Calculations on the reaction [C5H9O2]* + Hf(NMe2)4 → NMe2* + [C5H9O2]Hf(NMe2)3* (Hf(NMe2)4 = tetrakis(dimethylamido)hafnium) at a full inhibitor layer of pivalic acid (bound by tBuCOOH → C5H9O2* + ½ H2; 3.8 per nm²), less one molecule per cell, on bare Ru(0001) (1.57 nm² cell) with r2SCAN+rVV10 (remark: not checked against measurements; a chelated product may be lower; a product has no bond to the surface, and might desorb) yield a reaction energy (from the separated reactants to the adsorbed products) of -0.77 eV.
With r2SCAN+rVV10//rev-vdW-DF2, we obtain for CH3CHC(ads) → CH2CHC(ads) + H(ads) on ε-TaN(10-11) (N termination) (remark: not checked against measurements) a reaction energy (each species adsorbed separately) of -0.97 eV.
With r2SCAN+rVV10//rev-vdW-DF2, we obtain for the reaction Ni(dmap)2* → Ni(dmap)* + dmap* on Ni(111) (dmap: 1-dimethylamino-2-propoxide) (remark: this method puts whole depositions too far uphill) a reaction energy (each species adsorbed separately) of -0.58 eV.
With optB88-vdW//r2SCAN+rVV10, we obtain for the reaction O-H* + acetone → O-(acetone·H)* on a-Al2O3 slab with 7.2 surface OH per nm² (1.11 nm² supercell) (remark: not checked against measurements; includes a surface proton's move; one patch of a glass that a learned potential made; the slab has a lower form) a reaction energy (from the separated reactants to the adsorbed products) of 0.03 eV.
Calculations on the reaction TiF4* + AlI2* → AlFI2* + TiF3* on Al-terminated Al3Ti(110) with optB88-vdW//rev-vdW-DF2 (remark: this method puts whole depositions too far uphill) yield a reaction energy (each species adsorbed separately) of 0.49 eV.
Calculations on the reaction MoO(NH)Cl2* → MoO(NH)Cl* + Cl* on Mo/N-terminated β-Mo2N(001) with rev-vdW-DF2 (remark: this method puts whole depositions too far uphill) yield a reaction energy (each species adsorbed separately) of 0.32 eV.
With RPBE//rev-vdW-DF2, we obtain for the reaction WH2(Cp)* → WH2* + (Cp)* on W(110) (remark: this method puts whole depositions too far uphill) a reaction energy (each species adsorbed separately) of 0.56 eV.
With rev-vdW-DF2//r2SCAN+rVV10, we obtain for the reaction pyridine → C5H4N* + H* (by C-H scission) on Cu(111) (clean surface) (0.88 nm² supercell) (remark: not checked against measurements) a reaction energy (from the separated reactants to the adsorbed products) of -0.35 eV.